Computed values

Calculations on an F atom (bonded to Ga of the surface; F-surface Ga 1.78 Å) of reacted SF6 (split into F3S (on N), F (on N) and 2 × F (on Ga)) on pristine GaN(101̄0) (coverage 1.01 × 10¹⁴ cm⁻²) with HSE06 ΔSCF on r2SCAN+rVV10 geometries (remark: its lab check passed, but had no case like this; other products may be lower) yield a F 1s BE (vs. E_vac of the adsorbate-free surface, one-point calibration to experiment) of 688.50 eV.